First-principles data

When an O atom (bonded to 4 Zn; 3.62 Å from the defect) at an O vacancy (charge 0; the missing O was bonded to 1 Ga and 3 Zn; nearest metals Zn at 1.5 Å, Zn at 1.6 Å, Zn at 1.6 Å, Ga at 2.6 Å and Zn at 3.2 Å) in amorphous Ga-Zn oxide (Ga:Zn = 1:5) is calculated with HSE06 on r²SCAN geometries (remark: such values missed their lab check; a learned potential made the glass), the quadrupole coupling C_Q of ¹⁷O is 2.78 MHz.

We ran DD-r²SCAN on the Zn_Si–Sn_Si complex in diamond cubic Si (Fd-3m, #227) (spin magnetic moments of 1 and 0 μB in charge states -1 and -2, respectively) (remark: such values missed their lab check) and found that its vertical emission energy if radiative (electron capture at charge -1) is 0.09 eV, its vertical photoionization energy (electron release from charge -2) is 0.35 eV, its vertical emission energy if radiative (hole capture at charge -2) is 0.79 eV and its vertical photoionization energy (hole release from charge -1) is 1.06 eV.

When the gas-phase formation of Ta(CH3)2F3 and Al(CH3)2F from Ta(CH3)F4 and Al(CH3)3 via ligand exchange is calculated with ωB97M-V//ωB97X-D3(BJ) (remark: not checked against measurements), the reaction enthalpy at 298 K is -20.0 kJ/mol, the Gibbs energy of reaction at 100 °C and 1 bar is -22.5 kJ/mol, the Gibbs energy of reaction at 200 °C and 1 bar is -23.4 kJ/mol, the Gibbs energy of reaction at 300 °C and 1 bar is -24.4 kJ/mol and the Gibbs energy of reaction at 400 °C and 1 bar is -25.4 kJ/mol.

We ran rev-vdW-DF2 on the band of the Si-O stretch of OH bonded to Si (mixed with the bend of OH bonded to Si; motion of the slab's own bonds; 7 modes per cell) at the reacting site before the step O-SiMe3* + BCl3 → O-BCl2* + SiMe3Cl (earlier: SiMe3(NMe2) binds at O-H and loses NMe2 as HNMe2) on α-cristobalite SiO2(101) surface with 4.9 single silanol groups per nm² (cell covering 1.6 square nanometres) (remark: such values missed their lab check in r2SCAN+rVV10) and found that its harmonic wavenumber (intensity-weighted mean) is 896 cm-1.

We ran PBE0-D3(BJ)//ωB97X-D3(BJ) on the gas-phase conversion of WH3F3 to WH4F2 via protonolysis by H2 with release of HF (remark: the same calculation in ωB97M-V missed its lab check on activation energies) and found that its activation enthalpy at 298 K (from separated reactants, singlet path) is 105.7 kJ/mol.

We ran HSE06 on r²SCAN+rVV10 geometries on La/V co-substituted Pca2₁ HfO2 (La on 6.25% of cation sites, V on 6.25% of cation sites) (zero external stress, one special quasi-random Hf28La2V2O64 cell, domain-wall-free switching with interchange of the spacer and polar layers) (remark: another path to the same state is lower) and found that its calculated band gap (at the transition state) is 3.58 eV.

When the reaction Co(CO)4(g) + SiH3N(CH3)2(g) → CoSi(s) + CH3NCH2(g) + 4 CO(g) + 2 H2(g) is calculated with ωB97M-V with measured sublimation enthalpies and rev-vdW-DF2's formation energy of the solid (remark: this method missed its lab check), the reaction enthalpy at 298 K is 0.09 eV.

When oxygen vacancy near the interface of germanium (001) with HfO2 (depth 2.4 Å in a-HfO2 from interface 1, top Ge(001) face/HfO2, site bound to 3 Hf) is calculated with HISS (remark: one site in one model; shallow levels aren't counted; a lower structure may be missing), the stable charge across the gap of Ge is 2 e.

When the gas-phase ligand exchange WH2Cp2 + SiH3N(CH3)2 → WH(N(CH3)2)Cp2 + SiH4 is calculated with ωB97X-D3(BJ), the W-N distance (new bond in the first product) is 2.06 Å, the W-N Mayer bond order (new bond in the first product) is 0.94, the Hirshfeld charge on the W in the first product is 0.32 e, the Si-H distance (new bond in the second product) is 1.48 Å, the Si-H Mayer bond order (new bond in the second product) is 0.96 and the Hirshfeld charge on the Si in the second product is 0.29 e.

When a Hf atom (in C8H25HfN4; bonded to 4 N, and to 2 O of the surface) of reacted Hf(NMe2)4 (turned into C8H26HfN4O (with H2O from the slab, on Ge and O)) on Ge(100)-(2×1), with one OH and one H on each dimer, and every OH on the same side of the row (coverage 0.78 per nm²) is calculated with PBEsol ΔSCF on r²SCAN+rVV10 geometries (remark: not checked against measurements; other products may be lower; less sure for a transition metal in a compound), the core-level Hf 4f7/2 binding-energy shift (relative to Hf bonded to 4 N in gaseous Hf(NMe2)4) is -0.30 eV.

We ran PBEsol on the band of the antisymmetric Si-N stretch of N bonded to Hf and two Si (one mode per cell) at the reacting site after the step N-H* + N-HfCl3* → (N)2HfCl2* + HCl (earlier: HfCl4 binds at N-H and loses Cl as HCl) on β-Si3N4(0001) with surface densities of 6.0 nm⁻² for NH2 and 6.0 nm⁻² for NH (cell covering 1.5 square nanometres) (remark: not checked against measurements; another conformer than in r2SCAN+rVV10; the product may have lower forms) and found that its infrared intensity (per cell, field normal to the surface) is 45 km/mol.

We ran HSE06 at r²SCAN's lattice on the Mg_Si–Ga_Si complex in 4H-SiC (P63mc, #186) (4H polytype, charge -1, Cs symmetry, local vibrational mode: the highest of 3, mostly of atoms other than the defect's Mg, in a phonon gap) (remark: its lab check passed, but had no case like this; the ground state's spin is unsure) and found that its harmonic wavenumber is 710 cm-1.

We ran PBEsol on HSE06 geometries on the point defect Sc_Zr in monoclinic ZrO2 (q = +1, S = 1, approximate C1 symmetry) (remark: a lower, rearranged state exists) and found that its net spin on all the O atoms is 2.08 electrons, its net spin on all the Sc atoms is -0.02 electrons and its net spin on all the Zr atoms is -0.06 electrons.

We ran HSE06+D3(BJ)//r²SCAN+rVV10 on monolayer MoSe2 with an adsorbed Re_6 cluster (minimum-energy configuration found, non-reacted with the surface) (remark: the same calculation in r2SCAN+rVV10 missed its lab check; rests on an intact structure that is metastable against reacting with the surface) and found that its binding energy per atom against isolated adatoms (positive if bound) is 3.05 eV and its energy to split into adsorbed clusters of 4 and 2 atoms is 6.29 eV.

We ran r2SCAN on the H_i–As_B complex in cubic BAs (charge state +1) (remark: such values missed their lab check, which had only other elements; one k-point can split like atoms by about 0.3 eV) and found that its initial-state B 1s binding-energy shift from the perfect crystal (one atom 2.1 Å from the defect's centre) is 0.25 eV, its initial-state B 1s binding-energy shift from the perfect crystal (mean over 2 atoms 2.2 Å from the defect's centre) is 0.26 eV, its initial-state B 1s binding-energy shift from the perfect crystal (mean over 3 atoms 3.9 Å from the defect's centre) is 0.27 eV and its initial-state B 1s binding-energy shift from the perfect crystal (mean over 5 atoms 4.1 Å from the defect's centre) is 0.49 eV.

When layered hexagonal phase of ZnO with a cadmium cation fraction of 8.33%, constrained to stay flat (ε_xx = ε_yy = 0% referred to the wurtzite phase's (0001) plane, one SQS realization, Zn44Cd4O48) is calculated with HSE06 on r²SCAN+rVV10 geometries (remark: not checked against measurements), the energy relative to the wurtzite film is 291.0 meV per formula unit.

When the gas-phase dissociative electron attachment e⁻ + GeH(OMe)3 → GeH(OMe)2 + OCH3⁻ is calculated with CCSD(T)//ωB97X-D3(BJ) (remark: not checked against measurements), the thermochemical threshold energy at 0 K is 2.52 eV.

When a bilayer of GaSe-type Ga2SSe (S-Ga-Ga-Se from the bottom) on SnS2 in AbC AbbA stacking (stacking listed bottom to top, anions in uppercase, layers strained to a common in-plane lattice constant) is calculated with LDA (remark: not checked against measurements), the interlayer spacing between the facing atomic planes is 2.850 Å, the electrostatic potential step (vacuum above minus below) is 279.3 mV, the interlayer shear mode of rigid layers is 19.8 cm-1 and the interlayer breathing mode of rigid layers is 29.7 cm-1.

When the recoil ejection of MoBr from the surface of initially bare Mo(110), then modified (added Br: 4.8 per nm²) (kick along the outward normal to the group MoBr as a whole with ligands that it shared with its neighbours, which has 10 Mo-Mo and 2 Br-Mo bonds to the surface and whose Mo lies 2.13 Å below the highest atom, 0.84 nm² cell at 0 K, one trajectory after a recoil of 9.63 eV) is calculated with r²SCAN molecular dynamics, the magnetic moment within the MoBr's atomic spheres (at 16.52 fs) is 0.00 μB, the magnetic moment within the MoBr's atomic spheres (at 34.82 fs) is 0.00 μB, the magnetic moment within the MoBr's atomic spheres (at 55.21 fs) is 2.59 μB, the magnetic moment within the MoBr's atomic spheres (at 74.14 fs) is 3.16 μB, the magnetic moment within the MoBr's atomic spheres (at 103.08 fs) is 3.51 μB and the magnetic moment within the MoBr's atomic spheres (at 132.84 fs) is 3.75 μB.

When the recoil ejection of Ga from the surface of reconstructed amorphous InGaZnO4 with OH (Ga atom 1.74 Å below the topmost atom, with 4 Ga-O bonds to the surface, 16.41 eV recoil along the outward surface normal, 1.16 nm² cell, 0 K, single trajectory) is calculated with r²SCAN molecular dynamics (remark: a learned potential made the glass), the kinetic energy of the Ga along the normal (at 70.52 fs) is 4.45 eV, the kinetic energy of the Ga along the normal (at 87.02 fs) is 3.21 eV, the kinetic energy of the Ga along the normal (at 105.02 fs) is 2.35 eV, the kinetic energy of the Ga along the normal (at 124.52 fs) is 1.80 eV and the kinetic energy of the Ga along the normal (at 148.52 fs) is 1.49 eV.

When an As dangling bond (backed by one Al, one Ga and one In) near the interface of Al2O3 on As-terminated In0.5Ga0.5As(001) (1.1 Å into the In0.5Ga0.5As from interface 1, the upper As-terminated (001) face of In0.5Ga0.5As against Al2O3, total charge 0, reaction: As-H + H′2 → As-H′ + HH′) is calculated with r2SCAN (remark: one path at one site in one model; an end point may not be fully relaxed; the path dips below its end; not checked against measurements), the reaction energy (final less initial state) is 0.00 eV.

When the gas-phase reaction Pt(C5Me5)Me3 → Pt(C5Me5)Me2 + Me is calculated with a collision-limit estimate on PBE0-D3(BJ) (remark: not checked against measurements), the log10 of an upper bound on the high-pressure rate constant in s⁻¹ (300 °C) is 0.1 and the log10 of an upper bound on the high-pressure rate constant in s⁻¹ (400 °C) is 2.9.

When the Mn_Ga–Ca_Ga complex in wurtzite GaN (P63mc, #186) (charge +1, spin 1, about Cs symmetry, nucleus: Ga with 4 N at 1.92 to 2.02 Å, 3.17 Å from the atom with the most spin, mean of 2 alike) is calculated with DD-PBE0 on HSE06 geometries, the quadrupole coupling eQVzz/h of ⁶⁹Ga is 23.0 MHz and the net spin on the atom (in its Voronoi cell) is 0.008 electrons.

When aqueous Ge-Si scission with HF2⁻ as the etching species (GeH2(SiH3)-SiH3 cluster for SiGe) (adduct-free direct pathway, 1 M etchant, 2 added explicit waters) is calculated with PBE0-D3(BJ)/SMD//B3LYP-D4 (remark: this method missed its lab check; ωB97M-V's barriers for Ge and SiGe are far above those from measured etch rates), the Gibbs energy barrier at 25 °C (largest rise from the reactants or any minimum reached first) is 161.8 kJ/mol and the log10 of the Eyring rate per bond in s⁻¹ (25 °C, 1 mol/L of etchant) is -15.6.

When wurtzite ZnS with 16.7% Cd on the cation sublattice (0 GPa, Zn40Cd8S48 quasirandom supercell, single configuration, one polar domain) is calculated with r²SCAN+rVV10, the clamped-ion piezoelectric constant e33 is -0.71 C/m², the internal-strain part of the piezoelectric constant e33 is 0.99 C/m² and the clamped-ion elastic constant C33 is 176 GPa.

When a short-circuited TiN(111)/ZrO2(001)/TiN(111) capacitor with a polar Pca2_1 film and Ti-terminated electrodes (8 cation planes thick, rock-salt TiN strained to fit the film, abrupt single-domain model, polarization counted from cubic fluorite, with 1/2 H added for each outermost cation at its top interface, polarized away from the top interface) is calculated with spin-polarized r²SCAN+rVV10 on geometries relaxed without spin (remark: not checked against measurements; includes any change in the interface's reconstruction), the energy change from the stoichiometric interface (relative to H2 at 0 K, uncorrected) is -0.68 eV per H added.

We ran ωB97M-V//ωB97X-D3(BJ) on the gas-phase conversion of Ga(CH3)2(NH2) to Ga(CH3)(NH2)2 via protonolysis by NH3 with release of CH4 and found that its Eckart tunneling factor at the highest transition state (100 °C) is 8.2, its Eckart tunneling factor at the highest transition state (200 °C) is 3.1, its Eckart tunneling factor at the highest transition state (300 °C) is 2.1 and its Eckart tunneling factor at the highest transition state (400 °C) is 1.7.

We ran harmonic transition-state theory on rev-vdW-DF2 on SiCl2CH3* → SiClCH3* + Cl* on Si/Ti-terminated Ti5Si3(0001) (remark: this method missed its lab check on barriers; the program warned about an electronic state; no saddle was found on the path) and found that its log10 of the forward rate constant in s⁻¹ (200 °C) is 7.2, its log10 of the forward rate constant in s⁻¹ (300 °C) is 8.5, its log10 of the forward rate constant in s⁻¹ (400 °C) is 9.4 and its log10 of the backward rate constant in s⁻¹ (300 °C, per site at unit coverages) is -1.8.

We ran LAK on r²SCAN geometries on an O atom (bonded to 3 Ga; 3.40 Å from the defect) at interstitial H (charge +1; as a hydroxyl; nearest metals Ga at 2.4 Å, Ga at 2.5 Å, Zn at 2.8 Å, Zn at 2.8 Å and Ga at 3.0 Å) in amorphous Ga-Zn oxide (Ga:Zn = 1:1) (remark: such values missed their lab check; a learned potential made the glass) and found that its quadrupole coupling C_Q of ¹⁷O is 4.68 MHz.

We ran HSE06 (partly with r²SCAN force constants) + T-matrix and Boltzmann transport on the point defect C_i in wurtzite ZnO (P63mc, #186) (1×10²⁰ defects per cm³ in the +1 charge state, 1 unpaired spin each, without phonon-carrier scattering, isotropic average) (remark: the same calculation in r2SCAN missed its lab check on dopants that give free carriers; the defect's scattering is probably a little low; leaves out scattering by the defect's spin or reorientation; from a small supercell, whose images affect the defect strongly; rough, as an atom is too loosely held to be harmonic) and found that its lattice thermal conductivity at 300 K (free paths limited by boundaries to 20 nm) is 8.73 W/(m K), its lattice thermal conductivity at 300 K (free paths limited by boundaries to 100 nm) is 15.3 W/(m K) and its lattice thermal conductivity at 300 K (free paths limited by boundaries to 1000 nm) is 24.3 W/(m K).

When the oxidation of Si(SiH3)(SnH3)(OH)-H (a cluster analogue of SiGeSn) at its Si-H bond by ethaneperoxoic acid in aqueous media (explicit solvation by 3 extra waters, 1 molar etchant, oxidation in more than one elementary step) is calculated with PBE0-D3(BJ)/SMD//B3LYP-D4 (remark: this method missed its lab check; the change with temperature is unreliable), the log10 of the Eyring rate per bond in s⁻¹ (80 °C, 1 mol/L of etchant) is -0.7.

We ran r²SCAN ΔSCF on the V_Ga–Sn_In complex in CuAu-I ordered InGaAs2 (P-4m2, #115) (In and Ga in alternate (001) planes (the real alloy is mostly random), charge -2, atom: As with 1 Ga at 2.47 Å, 1 Sn at 2.59 Å and 1 In at 2.62 Å, 2.3 Å from the defect) (remark: such values missed their lab check; one k-point can split like atoms by about 0.3 eV) and found that its core-level As 3d binding-energy shift (relative to the perfect crystal) is -0.59 eV, its initial-state part of the As 3d shift (relative to the perfect crystal) is -0.56 eV and its final-state (screening) part of the As 3d shift (relative to the perfect crystal) is -0.03 eV.